Simulation summary

| Formula | Space group | System | Theory | ρ(300 K) [μΩ·cm] |
|---|---|---|---|---|
| hexagonal V4InSiC2 | P-6m2, No. 187 | on the lattice of V4InGaC2 | GGA-PBEsol | 29.3 |
| ZrNb2N3 | R32 | - | r²SCAN | 45.1 |